Simulation summary

hexagonal LaNi3Cu2 (P6/mmm, no. 191) (-1.2% biaxial strain in the (0001) plane) was studied in r²SCAN+SOC, where its near-Fermi-level density of states (DOS, window half-width ≈ 0.2 eV) equals 0.553 states/eV per atom, its energy relative to the unstrained structure equals 3.456 meV/atom and its mean in-plane stress (negative in compression) equals -3.189 GPa.
ScV3O4Cl4 (Fmm2) was studied in MS1 (remark: doubtful: it includes the strain energy of another functional's geometry), where its enthalpy of mixing ΔH_mix from the Pmmn end members ScOCl and VOCl equals 5.764 meV/atom.
Within HSE06, cubic ScCuCoGa (F-43m, no. 216) (on the lattice of ScIrCoGa) (remark: without LO-TO splitting) is found to have a highest phonon wavenumber at q = 0 (without LO–TO splitting) of 294 cm^-1.
orthorhombic TaPt (Cmcm, no. 63) was studied in optB86b-vdW, where its near-Fermi-level density of states (DOS, window half-width ≈ 0.2 eV) equals 0.851 states/eV per atom and its mean Fermi speed equals 3.453 10⁵ m/s.
Within DD-PBE0, Mg4Sn3GeP8 (P1) is found to have a computed minimum vertical band gap of 2.196 eV.
rhombohedral SrCaNCl (R3m, no. 160) was studied in HSE06+BSE, where its ground-state direct-exciton binding energy equals 0.527 eV and its optical gap (lowest bright exciton) equals 2.629 eV.
Within PET-OMAD-S (machine-learned potential), Ca2LaSe3 (Immm) is found to have an average volume per atom of 26.0 A^3/atom.
triclinic Ag2ZnSiS2TeSe (P1, no. 1) was studied in GW (G0W0 from PBEsol), where its computed E_g equals 1.37 eV.